Calculated properties

We ran TPSSh on Au2ZnSiSeTe3 (P1, #1) and found that its calculated band gap is 1.2 eV.
We ran rev-vdW-DF2 on SeOCl2 (P21/m, #11) (pressurized to 1 GPa) and found that its calculated band gap is 2.4 eV.
We ran MVS on Heusler-type Mn3Si ((001) biaxial strain, ε = +0.5%) and found that its calculated band gap is 0.0 eV. When unstrained Mn3Si (Fm-3m) is measured, the band gap is 0 eV (metallic, no gap).
We ran DFT (LDA) on the scandium gallium nitride Sc5GaN6 (C2/m, #12) ((001) biaxial strain, ε = +3%) and found that its calculated band gap is 0.2 eV.
When C12H32N2S9 (C2, #5) is calculated with DFT (LDA), the calculated band gap is 2.0 eV.
We ran hybrid DFT (HSE06) on NpAsS (P4/nmm) (+1.5% biaxial strain in the (001) plane, other dimensions held) and found that its calculated band gap is 0.0 eV.
We ran DFT (LDA) on CuAl3P2S2 (P-4m2) (on the lattice of CuAl3P2Se2) and found that its calculated band gap is 1.2 eV.
We ran DFT (PBEsol) on L10 TiRh (under +3% shear between [100] and [001]) and found that its calculated band gap is 0.0 eV. Measurements on unstrained TiRh (phase not stated) find a band gap of 0 eV (a metal, no gap).
We ran MS-PBEl on the magnesium titanium carbide MgTi3C (Pm-3m, #221) (fixed MgZr3C cell) and found that its calculated band gap is 0.0 eV.
We ran rev-vdW-DF2 on Hf2SnS5Te (P3m1, #156) and found that its calculated band gap is 0.0 eV.
We ran HISS on the mercury telluride HgTe (P63/mmc, #194) (remark: doubtful: it relaxed to a cell whose proportions differ from the given one's by over 8%) and found that its calculated band gap is 0.0 eV. Experimentally, HgTe (F-43m) has a band gap of 0.0 eV (300 K).
When La10Ag8LiZn intermetallic (I4/mmm, #139) is calculated with DFT (r2SCAN), the calculated band gap is 0.0 eV.
When C6H14N2 (P21/c, #14) ((001) biaxial strain, ε = +2.25%) is calculated with HSE06+D3, the calculated band gap is 5.8 eV.
When Ir2Rh4Al3Cd3 intermetallic (Pmmm, #47) (fixed Ir2Rh4Al3Ga3 cell) is calculated with hybrid DFT (HSE06), the calculated band gap is 0.0 eV.
When La6AgAuO12 (C2/m) (-4.5% biaxial strain in the (001) plane) is calculated with DFT (PBEsol), the calculated band gap is 1.3 eV.
When Sn2GePb5 (Imm2, #44) is calculated with HISS, the calculated band gap is 0.0 eV.
We ran MS2 on the magnesium lead tin selenide MgPbSn2Se4 (P2/m, #10) (under +1.8% shear between [100] and [010]) and found that its calculated band gap is 0.0 eV.
When VMo2Se2Te4 (P3m1, #156) (fixed HfMo2Se2Te4 cell) is calculated with hybrid DFT (HSE06), the calculated band gap is 0.0 eV.
We ran hybrid DFT (HSE06) on Hf2W7 intermetallic (P-3m1, #164) and found that its calculated band gap is 0.0 eV.
When In12C2P3N (P1, #1) ((001) biaxial strain, ε = +2.4%) is calculated with hybrid DFT (HSE06), the calculated band gap is 0.0 eV.
When TiIn2AlO6 (R3) (+2% biaxial strain in the (0001) plane) is calculated with DFT (LDA), the calculated band gap is 0.0 eV.
We ran HSE12s on RaMnSO6 (P312, #149) (pressurized to 6 GPa) and found that its calculated band gap is 4.1 eV.
We ran TASK on Na3VSSe3 (R3m, #160) (fixed Ag3VSSe3 cell) and found that its calculated band gap is 2.1 eV.
We ran r2SCAN+D3(BJ) on C14H4Se12 (P-1, #2) and found that its calculated band gap is 1.0 eV.
We ran ωB97X on C22I14 (C2/m, #12) and found that its calculated band gap is 6.4 eV.
We ran HSEsol on Pd2Pt2Cu intermetallic (Cmcm, #63) and found that its calculated band gap is 0.0 eV.
We ran v2-sregTM on Hf5MoCo4 intermetallic (P4/mmm, #123) and found that its calculated band gap is 0.0 eV.
We ran MS-PBEl on AgAu3In (P-1) and found that its calculated band gap is 0.0 eV.
We ran hybrid DFT (HSE06) on MoNiCu5 intermetallic (Cm, #8) and found that its calculated band gap is 0.0 eV.
We ran HSE12s on C7H6N4Te3 (P-1) and found that its calculated band gap is 1.7 eV.
When ordered Al0.25Ga0.75SBr (Cm, #8) (fixed AlGa3S4I4 cell) is calculated with DFT (r2SCAN), the calculated band gap is 2.8 eV.
We ran M08-SO on FeSi2 (Cmce) (at 4 GPa) and found that its calculated band gap is 3.8 eV. Measurements on FeSi2 (β, Cmce) at ambient pressure find a band gap of 0.85 eV (direct, approximate).